DFT results

With DFT (PBEsol), we obtain for monoclinic Mo$_{2}$WN$_{3}$ (space group Cm) (remark: doubtful: it includes the strain energy of another functional's geometry) an E$_{f}$ of -0.54 eV/atom.
With PBE+D3(BJ), we obtain for hexagonal ReSSe (space group P-6m2) an E$_{f}$ of -0.23 eV/atom.